First-principles data

Compound	System	Theory	Remark	Result
ZnO in the P63mc structure containing 8.8×10²⁰ antimony impurities per cubic centimeter on 2.08% of the zinc lattice positions	periodic array of neutral dopants, at the undoped r2SCAN lattice, a competing form, site symmetry 1	r²SCAN	not checked against measurements	energy with respect to the energetically favoured geometry of site symmetry 3m 0.03 eV; mean nearest-neighbour distance of antimony 2.116 Å; shortest bond length around Sb 2.043 Å; longest first-neighbour distance around the antimony atom 2.170 Å; displacement of the Sb atom from its ideal lattice site 0.28 Å
arsenic-doped 4H-SiC (P6_3mc) with [As_Si] = 3.8×10²⁰ cm⁻³ (0.781% of that sublattice)	periodic array of neutral dopants, site beside 4 C (quasi-cubic), at the undoped r2SCAN lattice, a competing form, moved to the site beside 4 C (hexagonal), site symmetry 3m	r²SCAN	not checked against measurements	energy with respect to the energetically favoured geometry of site symmetry 3m 0.02 eV; mean nearest-neighbour distance of arsenic 1.932 Å; shortest bond length around As 1.930 Å; longest first-neighbour distance around the arsenic atom 1.940 Å; displacement of the As atom from its ideal lattice site 0.00 Å
4H-SiC (P63mc) with a substitutional N concentration of 1.3×10²¹/cm³ (2.78% of C lattice sites)	periodic array of neutral dopants, site beside 4 Si (hexagonal), at the undoped r2SCAN lattice, a competing form, moved to the site beside 4 Si (quasi-cubic), site symmetry 3m	r²SCAN	not checked against measurements	energy with respect to the energetically favoured geometry of site symmetry 3m 0.02 eV; mean nearest-neighbour distance of nitrogen 1.913 Å; shortest bond length around N 1.910 Å; longest first-neighbour distance around the nitrogen atom 1.914 Å; displacement of the N atom from its ideal lattice site 0.00 Å
4H-SiC (P63mc) with Ga on 2.08% of the Si sites (1.0×10²¹ cm⁻³)	periodic array of neutral dopants, site beside 4 C (hexagonal), at the undoped r2SCAN lattice, a competing form, moved to the site beside 4 C (quasi-cubic), site symmetry 3m	r²SCAN	not checked against measurements	energy with respect to the energetically favoured geometry of site symmetry 3m 0.06 eV; mean nearest-neighbour distance of gallium 1.998 Å; shortest bond length around Ga 1.996 Å; longest first-neighbour distance around the gallium atom 1.998 Å; displacement of the Ga atom from its ideal lattice site 0.01 Å
4H-SiC (P63mc) with a substitutional In concentration of 1.0×10²¹/cm³ (2.08% of C lattice sites)	periodic array of neutral dopants, site beside 4 Si (hexagonal), at the undoped r2SCAN lattice, a competing form, moved to the site beside 4 Si (quasi-cubic), site symmetry 3m	r²SCAN	not checked against measurements	energy with respect to the energetically favoured geometry of site symmetry 3m 0.11 eV; mean nearest-neighbour distance of indium 2.283 Å; shortest bond length around In 2.276 Å; longest first-neighbour distance around the indium atom 2.285 Å; displacement of the In atom from its ideal lattice site 0.03 Å; total magnetization per dopant atom 1 μB
ZnO (P63mc) with Ta on 2.78% of the Zn sites (1.2×10²¹ cm⁻³)	periodic array of neutral dopants, at the undoped r2SCAN lattice, second-lowest competing form, site symmetry 3m	r²SCAN	not checked against measurements	energy with respect to the energetically favoured geometry of site symmetry 3m 0.68 eV; mean nearest-neighbour distance of tantalum 1.878 Å; shortest bond length around Ta 1.874 Å; longest first-neighbour distance around the tantalum atom 1.879 Å; displacement of the Ta atom from its ideal lattice site 0.11 Å
4H-SiC (P63mc) with Al on 2.78% of the C sites (1.3×10²¹ cm⁻³)	periodic array of neutral dopants, site beside 4 Si (quasi-cubic), at the undoped r2SCAN lattice, a competing form, moved to the site beside 4 Si (hexagonal), site symmetry 3m	r²SCAN	not checked against measurements	energy with respect to the energetically favoured geometry of site symmetry 3m 0.00 eV; mean nearest-neighbour distance of aluminum 2.195 Å; shortest bond length around Al 2.187 Å; longest first-neighbour distance around the aluminum atom 2.198 Å; displacement of the Al atom from its ideal lattice site 0.04 Å; total magnetization per dopant atom 0.78 μB
arsenic-doped 4H-SiC (P6_3mc) with [As_C] = 7.6×10²⁰ cm⁻³ (1.56% of that sublattice)	periodic array of neutral dopants, site beside 4 Si (hexagonal), at the undoped r2SCAN lattice, a competing form, moved to the site beside 4 Si (quasi-cubic), site symmetry 3m	r²SCAN	not checked against measurements	energy with respect to the energetically favoured geometry of site symmetry 3m 0.02 eV; mean nearest-neighbour distance of arsenic 2.199 Å; shortest bond length around As 2.199 Å; longest first-neighbour distance around the arsenic atom 2.200 Å; displacement of the As atom from its ideal lattice site 0.02 Å